First-principles data

Crystal, Symmetry, Case, Functional, Remark, Result
tetragonal ordered Sc0.5In0.25Al0.25N (110), P4/mmm, 11.1 Å thick, HSE12, -, calculated smallest direct gap 1.845 eV
orthorhombic Sr5MgZn2, Fmmm, "neutral zinc antisite on the magnesium site, 32-atom supercell", DFT-r2SCAN, -, density of states within about 0.4 eV of the Fermi level 1.065 states/eV per atom
trigonal Fe9PtPd2, P-3m1, -, MACE-MPA-0 (machine-learned potential), -, formation energy 0.02 eV/atom
MnFe3PtNi3, P4mm, "(110) surface, 3.7 Å film", DFT-r2SCAN, -, density of states within about 0.2 eV of the Fermi level 0.748 states/eV per atom; largest spin moment on one atom 4.165 μB
monoclinic K2SbBr5, C2, -, DFT-r2SCAN, -, calculated band gap 2.07 eV
Zr3Mn2Zn, P4/mmm, -, WC, doubtful: it includes the strain energy of another functional's geometry, formation energy -0.13 eV/atom
rhombohedral Pb4SnSSe4 (11-20), R3m, 6.4 Å thick, DFT-HSE06, -, calculated smallest direct gap 1.138 eV
triclinic Ag4Hg2Sn2S5ClSe2, P1, small pair separation, DFT-HSE06, doubtful: it includes the strain energy of another functional's geometry, interaction energy of the pair (negative for attraction) -1.474 eV
Mn2Fe3Pd, C2/m, -, DFT-HSE06, doubtful: it includes the strain energy of another functional's geometry, formation energy 0.39 eV/atom
monoclinic CoCu7 (010), P21/m, 6.2 Å thick, DFT-r2SCAN, doubtful: the result may have an error that comes from the set-up or the analysis, largest spin moment on one atom 2.029 μB
Si7C, I-42m, "(100) surface, 7.8 Å film", DFT-r2SCAN, -, work function 4.85 eV
BaH2Cu3V2O10, C2/m, "P substituting for O (site 1 of 4), 1 in 20", r2SCAN+D3(BJ), not the ground state, net spin moment of the cell 3 μB; largest spin moment on one atom 0.699 μB